compound  symmetry  theory  result
Sr2MgAu2  Immm  DFT-r2SCAN  mean Bader basin volume (Sr) 21.2 Å³; mean Bader basin volume (Mg) 14.6 Å³; mean Bader basin volume (Au) 41.0 Å³
Al3 Pt2 Y2  C2/m  DFT-r2SCAN  mean Bader basin volume (Y) 15.9 Å³; mean Bader basin volume (Pt) 34.3 Å³; mean Bader basin volume (Al) 12.0 Å³